Calculated properties

Within r2SCAN+U+rVV10, MnGeO2 (space group P21, No. 4) (remark: elastically unstable) is found to have a ρ of 5.11 g/cm^3.
CsEuMgS3 (space group Cmcm, No. 63) was studied in r2SCAN+rVV10, where its magnetic moment equals 1.00 Bohr magnetons per atom.